Simulation summary

Formula	Symmetry	System	Method	Remark	Result
wurtzite GaN	P63mc	interstitial F next to interstitial F, charge -1, spin 1/2, about Cs symmetry, nucleus: Ga with 4 N at 1.96 to 1.97 Å, 1.96 Å from the atom with the most spin	r2SCAN on HSE06 geometries	-	e²qQ/h for ⁶⁹Ga 20.0 MHz; ∫(ρ↑ − ρ↓) dV over the atom's Voronoi cell -0.006 electrons
amorphous SiOₓ with x = 1.75 (modelled as Si40O70)	-	reaction Si-O + NH3 → Si-NH2 + H-O of one molecule with one Si-O bond, at one 1.61 Å bond picked as typical, with the attacked Si bonded to 4 O, and the leaving O to 2 Si at an angle of 142° to the bond	transition-state theory on r2SCAN+rVV10	not checked against measurements; the glass is a bond-switching model; other bonds change too; rough, as the saddle's unstable mode wasn't resolved; no tunnelling or back reaction	decadic logarithm of the rate in s⁻¹, normalised per bond, with the dissolved molecules in equilibrium with 1 bar of gas at 400 °C -7.8; decadic logarithm of the rate in s⁻¹, normalised per bond, with the dissolved molecules in equilibrium with 1 bar of gas at 900 °C -2.4
Ga/F co-substituted polar orthorhombic ZrO2, Ga at 6.25% of the cation sublattice and F at 3.12% of the anion sublattice	-	mechanically free, single SQS configuration Zr30Ga2O62F2, uniform polarization flip, spacer layers turn polar and polar layers turn into spacers	r2SCAN+rVV10	this method missed its lab check; real films switch at far lower fields	intrinsic switching field from the maximum slope of the energy path, forward 8.7 MV/cm; intrinsic Ec from the steepest slope of the path (backward) 4.0 MV/cm
an isolated pair of neutral Ne and Pd atoms	-	lowest electronic state found, the interaction energy over the bare nuclei's repulsion	scalar-relativistic r2SCAN	not checked against measurements	screening function at an interatomic distance of 1.1 Å 0.00757; screening function at an interatomic distance of 1.2 Å 0.00516; screening function at an interatomic distance of 1.3 Å 0.00348; screening function at an interatomic distance of 1.4 Å 0.00232; screening function at an interatomic distance of 1.5 Å 0.00153; screening function at an interatomic distance of 1.6 Å 0.00100
bare Cu(111) surface	-	trichloro(cyclopentadienyl)hafnium adsorbed on a full inhibitor layer of butanethiol (bound by BuSH → C4H9S* + ½ H2; 6.1 per nm²), less one molecule per cell,, 10 Pa gas pressure, 1.48 nm² cell	transition-state theory on optB88-vdW//r2SCAN+rVV10	not checked against measurements; with estimated vibrations	log10(θ) at adsorption-desorption equilibrium for the intact molecule, 250 °C, reactions ignored -7.4
monoclinic Ga2O3	-	As_O center, at the O site with 3 Ga neighbors (average distance 1.91 Å), spin moment 1 μB in the 0 charge state and 0 μB in the -1 charge state	HSE06 hybrid DFT	one charge is never the lowest (negative U); such energies were too low in their lab check	photon energy of vertical emission on electron capture at charge 0, if radiative 0.22 eV; vertical optical transition energy for electron ionization at q = -1 2.34 eV
pristine (0001) facet of β-phase Si3N4	-	Cl atom (bonded to Si) of intact adsorbed SiCl4, adsorbed at a surface density of 0.67 × 10¹⁴ per cm²	r2SCAN ΔSCF on r2SCAN+rVV10 geometries	its lab check passed, but had no case like this; the surface is metastable, as it has a lower form; at best metastable, as a reacted form is lower; less sure, as electrons probably drifted into a level that the hole pulls down	Cl 2p3/2 core-electron binding energy (CEBE) from the adsorbate-free substrate's vacuum level on a scale anchored to one measured line 205.84 eV
gaseous SnBrI2⁺	-	singlet, cation of: bromodiiodotin	ωB97X-D3(BJ)	-	R_Sn–Br 2.373 angstrom; tin–iodine distance (centre to ligand) 2.541 angstrom; ∠Br–Sn–I 118 °; I–Sn–I angle 123 °